{"formula": "triclinic BaBi2F12", "sg": "P1", "xc": "hybrid DFT (HSE06)", "calculated band-gap energy [eV]": 4.62}
{"formula": "rhombohedral BiSe4Tl3", "sg": "R-3m", "xc": "r²SCAN+rVV10", "calculated band-gap energy [eV]": 0.00}
{"formula": "tetragonal NiPtSi2", "sg": "P4mm", "xc": "DFT (r2SCAN)", "calculated band-gap energy [eV]": 0.00}
{"formula": "KLiFe2P2", "sg": "P4mm", "xc": "hybrid DFT (HSE06)", "calculated band-gap energy [eV]": 0.56}
{"formula": "orthorhombic AgCsPuTe3", "sg": "Cmcm", "xc": "r²SCAN+rVV10", "calculated band-gap energy [eV]": 0.15}
{"formula": "Lu2GeO5", "sg": "P21/c", "xc": "hybrid DFT (HSE06)", "calculated band-gap energy [eV]": 5.47}
{"formula": "Rb2CaPaS4", "sg": "P2/m", "xc": "hybrid DFT (HSE06)", "calculated band-gap energy [eV]": 2.03}
{"formula": "monoclinic Cu3Ni2Ti2", "sg": "C2/m", "xc": "DFT (r2SCAN)", "calculated band-gap energy [eV]": 0.00}
{"formula": "orthorhombic UO2(NO3)2·6H2O", "sg": "Cmc2_1", "xc": "hybrid DFT (HSE06)", "calculated band-gap energy [eV]": 4.82}
{"formula": "triclinic AsFS5", "sg": "P1", "xc": "hybrid DFT (HSE06)", "calculated band-gap energy [eV]": 1.89}
{"formula": "cubic AuNi7", "sg": "Fm-3m", "xc": "DFT (r2SCAN)", "calculated band-gap energy [eV]": 0.00}
{"formula": "monoclinic Cr4F11O", "sg": "C2", "xc": "hybrid DFT (HSE06)", "calculated band-gap energy [eV]": 2.71}
{"formula": "monoclinic Co3IrTe8", "sg": "C2/m", "xc": "r²SCAN+rVV10", "calculated band-gap energy [eV]": 0.00}
{"formula": "orthorhombic Ba3SSe2", "sg": "Immm", "xc": "hybrid DFT (HSE06)", "calculated band-gap energy [eV]": 2.86}
{"formula": "trigonal NiSe4V2", "sg": "P-3m1", "xc": "hybrid DFT (HSE06)", "calculated band-gap energy [eV]": 1.33}
{"formula": "cubic FeLaO6SrTi", "sg": "F-43m", "xc": "r²SCAN+U", "calculated band-gap energy [eV]": 2.50}
{"formula": "monoclinic K2O19Si8Zn2", "sg": "C2", "xc": "hybrid DFT (HSE06)", "calculated band-gap energy [eV]": 6.21}
{"formula": "C2H5CuINS", "sg": "P31c", "xc": "hybrid DFT (HSE06)", "calculated band-gap energy [eV]": 2.57}
{"formula": "triclinic C16H18RuS2", "sg": "P-1", "xc": "hybrid DFT (HSE06)", "calculated band-gap energy [eV]": 2.91}
{"formula": "orthorhombic CuNaSe3U", "sg": "Cmcm", "xc": "hybrid DFT (HSE06)", "calculated band-gap energy [eV]": 1.97}
{"formula": "trigonal Ca3P2Pd4Sn2", "sg": "P-3m1", "xc": "hybrid DFT (HSE06)", "calculated band-gap energy [eV]": 0.00}
{"formula": "orthorhombic Ni2Pd2Pt", "sg": "Immm", "xc": "hybrid DFT (HSE06)", "calculated band-gap energy [eV]": 0.00}
{"formula": "C10H8FeN4O2", "sg": "P-1", "xc": "hybrid DFT (HSE06)", "calculated band-gap energy [eV]": 2.58}
{"formula": "Na3Mn2PaTe6", "sg": "C2/m", "xc": "hybrid DFT (HSE06)", "calculated band-gap energy [eV]": 1.73}